Calculated properties

a near-interface V_O plus N for SiO₂ on Si(001) (interface model 3) (a-SiO₂ side of interface 1, d = 5.6 Å) was studied in HSE06 (remark: one site in one model; not checked against measurements), where its passivation reaction energy referenced to molecular N₂ (EF at Si mid-gap, negative = exothermic) equals -1.38 eV and its ΔE_pass (from NH₃, 3/2 H₂ released, EF at Si midgap, negative if exothermic) equals -0.27 eV.